| Compound | System | Theory | Remark | Result |
|---|---|---|---|---|
| amorphous Si3N4 with 4.3 NH2 and 4.3 NH per nm² | reaction Ru(tmm)(CO)3 → Ru(tmm)(CO)2* + CO (Ru(tmm)(CO)3 = tricarbonyl(trimethylenemethane)ruthenium) at a full inhibitor layer of CF3COOH (bound by CF3COOH + NH2* → C2O2F3* + NH3; 3.4 per nm²), less one molecule per cell,, 1.16 nm² cell, gas at 10 Pa | transition-state theory on HSE06-D3(BJ)//r2SCAN+rVV10 | not checked against measurements; an unconfirmed saddle; its edge-sharing tetrahedra may be unusually reactive; one patch of a glass that a learned potential made; the slab has a lower form; with estimated vibrations | Arrhenius activation energy of the reaction from the adsorbed state (250 °C) 1.91 eV; log10 of the rate constant of the reaction from the adsorbed state in s⁻¹ (250 °C) -4.9; log10 of the reverse rate constant in s⁻¹ (250 °C) 6.2; log10 of the reaction probability per collision (250 °C) -17.2 |
| TiN(100) (clean surface) | reaction [C4H7O]* + Ru(EtCp)(dmpd) → dmpd* + [C4H7O]Ru(EtCp)* (Ru(EtCp)(dmpd) = (2,4-dimethylpentadienyl)(ethylcyclopentadienyl)ruthenium) at a full inhibitor layer of butanal (bound by butanal → C4H7O* + ½ H2; 5.6 per nm²), 1.78 nm² supercell, gas pressure 10 Pa | transition-state theory on rev-vdW-DF2//r2SCAN+rVV10 | not checked against measurements; from a constrained structure, not a true saddle; with estimated vibrations | Arrhenius activation energy of the reaction from the adsorbed state (250 °C) 6.42 eV; log10 of the rate constant of the reaction from the adsorbed state in s⁻¹ (250 °C) -48.3; log10 of the reaction probability per collision (250 °C) -63.4 |
| amorphous SiO2 with 4.1 OH per nm² | reaction [CHO2]* + MoCl5 → Cl* + [CHO2]MoCl4 at a full inhibitor layer of HCOOH (bound by HCOOH + OH* → CHO2* + H2O; 4.1 per nm²), less one molecule per cell,, 1.45 nm² cell, gas at 10 Pa | transition-state theory on optB88-vdW//r2SCAN+rVV10 | not checked against measurements; a higher saddle may lie on the way; an unconfirmed saddle; one patch of a glass that a learned potential made; the slab has a lower form; with estimated vibrations | Arrhenius activation energy of the reaction from the adsorbed state (400 °C) 1.19 eV; log10 of the rate constant of the reaction from the adsorbed state in s⁻¹ (400 °C) 3.7; log10 of the reverse rate constant in s⁻¹ (400 °C) 8.2; log10 of the reaction probability per collision (400 °C) -6.6 |
| Si(100)-(2×1):H with one H per dimer atom | reaction Si-H* + HfCp2Cl2 → Si-Cl* + HfH(C5H5)2Cl (HfCp2Cl2 = dichlorobis(cyclopentadienyl)hafnium), 1.18 nm² supercell, gas pressure 10 Pa | transition-state theory on r2SCAN+rVV10 | this method missed its lab check on sticking probabilities | Arrhenius activation energy of the reaction from the adsorbed state (250 °C) 1.33 eV; log10 of the prefactor of the reaction from the adsorbed state in s⁻¹ (250 °C) 12.1; log10 of the rate constant of the reaction from the adsorbed state in s⁻¹ (250 °C) -0.7; log10 of the reverse rate constant in s⁻¹ (250 °C) 7.2; log10 of the reaction probability per collision (250 °C) -13.9 |
| clean Cu(111) | reaction Ru(EtCp)2 → C14H17Ru* + H* (by C-H scission; Ru(EtCp)2 = bis(ethylcyclopentadienyl)ruthenium) at a full inhibitor layer of 3-hexyne (bound by hexyne → C6H9* + ½ H2; 2.7 per nm²), less one molecule per cell,, 1.48 nm² supercell, gas pressure 10 Pa | transition-state theory on r2SCAN+rVV10 | not checked against measurements; the inhibitors move aside, over an unknown barrier; with estimated vibrations | Arrhenius activation energy of the reaction from the adsorbed state (250 °C) 1.44 eV; log10 of the prefactor of the reaction from the adsorbed state in s⁻¹ (250 °C) 13.9; log10 of the rate constant of the reaction from the adsorbed state in s⁻¹ (250 °C) 0.0; log10 of the reverse rate constant in s⁻¹ (250 °C) 3.1; log10 of the reaction probability per collision (250 °C) -9.3 |
| non-crystalline Al2O3 with 7.2 surface OH groups per square nanometer | reaction [CHO2]* + Mo(CO)6 → [CHO2]Mo(CO)5* + CO at a full inhibitor layer of HCOOH (bound by HCOOH + OH* → CHO2* + H2O; 4.5 per nm²), less one molecule per cell,, 1.11 nm² supercell, gas pressure 10 Pa | transition-state theory on rev-vdW-DF2//r2SCAN+rVV10 | not checked against measurements; an unconfirmed saddle; one patch of a glass that a learned potential made; the slab has a lower form; with estimated vibrations | Arrhenius activation energy of the reaction from the adsorbed state (250 °C) 1.31 eV; log10 of the rate constant of the reaction from the adsorbed state in s⁻¹ (250 °C) -0.3; log10 of the reverse rate constant in s⁻¹ (250 °C) 7.4; log10 of the reaction probability per collision (250 °C) -13.2 |
| non-crystalline HfO2 with 6.7 surface OH groups per square nanometer | reaction O-H* + HfCl4 → O-HfCl3* + HCl at a full inhibitor layer of pyrrole (bound by pyrrole + OH* → C4H4N* + H2O; 3.3 per nm²), less one molecule per cell,, 1.19 nm² supercell, gas pressure 10 Pa | transition-state theory on ωB97M-V//r2SCAN+rVV10 | not checked against measurements; one patch of a glass that a learned potential made; with estimated vibrations | Arrhenius activation energy of the reaction from the adsorbed state (250 °C) 1.59 eV; log10 of the rate constant of the reaction from the adsorbed state in s⁻¹ (250 °C) -2.2; log10 of the reverse rate constant in s⁻¹ (250 °C) 10.4; log10 of the reaction probability per collision (250 °C) 0.0 |
| clean Ru(0001) | reaction Ru(EtCp)2 → C14H17Ru* + H* (by C-H scission; Ru(EtCp)2 = bis(ethylcyclopentadienyl)ruthenium) at a full inhibitor layer of methanesulfonic acid (bound by MeSO3H → CH3SO3* + ½ H2; 5.7 per nm²), less one molecule per cell,, 1.57 nm² supercell, gas pressure 10 Pa | transition-state theory on optB88-vdW//r2SCAN+rVV10 | not checked against measurements; with estimated vibrations | Arrhenius activation energy of the reaction from the adsorbed state (250 °C) 1.39 eV; log10 of the rate constant of the reaction from the adsorbed state in s⁻¹ (250 °C) -0.6; log10 of the reaction probability per collision (250 °C) -10.5 |
| clean W(110) | reaction HfI4 → HfI4* (between the inhibitors) at a full inhibitor layer of (dimethylamino)trimethylsilane (bound by SiMe3(NMe2) → SiC5H14N* + ½ H2; 2.0 per nm²), 1.48 nm² supercell, gas pressure 10 Pa | transition-state theory on rev-vdW-DF2//r2SCAN+rVV10 | not checked against measurements; from a constrained structure, not a true saddle; the inhibitors move aside, over an unknown barrier; the top may be a constrained point on the way into the layer; with estimated vibrations | Arrhenius activation energy of the reaction from the adsorbed state (250 °C) 0.21 eV; log10 of the rate constant of the reaction from the adsorbed state in s⁻¹ (250 °C) 11.3; log10 of the reaction probability per collision (250 °C) -3.7 |
| amorphous WO3 with 4.1 OH per nm² (a model of tungsten's native oxide) | reaction O-H* + Hf(MeCp)2Me2 → O-Hf(MeCp)2Me* + CH4 (Hf(MeCp)2Me2 = dimethylbis(methylcyclopentadienyl)hafnium), 1.46 nm² cell, gas at 10 Pa | transition-state theory on optB88-vdW//r2SCAN+rVV10 | r2SCAN+rVV10 missed its lab check on sticking probabilities; one patch of a glass that a learned potential made | Arrhenius activation energy of the reaction from the adsorbed state (250 °C) 0.23 eV; log10 of the rate constant of the reaction from the adsorbed state in s⁻¹ (250 °C) 9.6; log10 of the reverse rate constant in s⁻¹ (250 °C) -9.3; log10 of the reaction probability per collision (250 °C) 0.0 |
| non-crystalline TiO2 with 4.1 surface OH groups per square nanometer | reaction O-H* + RuCp2 → O-Ru(C5H5)* + CpH (RuCp2 = bis(cyclopentadienyl)ruthenium), 1.46 nm² supercell, gas pressure 10 Pa | transition-state theory on HSE06-D3(BJ)//r2SCAN+rVV10 | r2SCAN+rVV10 missed its lab check on sticking probabilities; one patch of a glass that a learned potential made | Arrhenius activation energy of the reaction from the adsorbed state (250 °C) 1.78 eV; log10 of the rate constant of the reaction from the adsorbed state in s⁻¹ (250 °C) -5.6; log10 of the reaction probability per collision (250 °C) -11.3 |
| AlN(0001) with θ(NH2) = 0.75 and θ(NH3) = 0.25 per top-layer Al atom | reaction N-H* + Hf(OiPr)4 → N-Hf(OiPr)3* + iPrOH (Hf(OiPr)4 = tetraisopropoxohafnium), 1.00 nm² supercell, gas pressure 10 Pa | transition-state theory on rev-vdW-DF2//r2SCAN+rVV10 | this method missed its lab check on sticking probabilities; a lower path may exist; crowded by its periodic images; the polar slab has an unscreened field | Arrhenius activation energy of the reaction from the adsorbed state (250 °C) 0.96 eV; log10 of the rate constant of the reaction from the adsorbed state in s⁻¹ (250 °C) 2.0; log10 of the reverse rate constant in s⁻¹ (250 °C) 0.8; log10 of the reaction probability per collision (250 °C) -8.8 |
| hydroxylated m-ZrO2(-111), bridging OH coverage 4.5 nm⁻² | reaction O-H* + HfCl4 → O-HfCl3* + HCl at a full inhibitor layer of butanal (bound by butanal + H* → C4H9O*; 3.0 per nm²), less one molecule per cell,, 1.33 nm² supercell, gas pressure 10 Pa | transition-state theory on ωB97M-V//r2SCAN+rVV10 | not checked against measurements; from a constrained structure, not a true saddle; the true top may be higher; with estimated vibrations | Arrhenius activation energy of the reaction from the adsorbed state (250 °C) 0.55 eV; log10 of the rate constant of the reaction from the adsorbed state in s⁻¹ (250 °C) 7.8; log10 of the reaction probability per collision (250 °C) 0.0 |
| clean Pt(111) | reaction MoO2Cl2 → MoO2Cl* + Cl*, 1.07 nm² supercell, gas pressure 10 Pa | transition-state theory on r2SCAN+rVV10 | this method missed its lab check on sticking probabilities; a higher saddle may lie on the way; a lower path may exist; its electronic state is in doubt; the adsorbed molecule has a nearly broken bond | Arrhenius activation energy of the reaction from the adsorbed state (250 °C) 0.12 eV; log10 of the prefactor of the reaction from the adsorbed state in s⁻¹ (250 °C) 13.2; log10 of the rate constant of the reaction from the adsorbed state in s⁻¹ (250 °C) 12.0; log10 of the forward rate per site in s⁻¹, ignoring the reverse reaction (250 °C) 4.2 |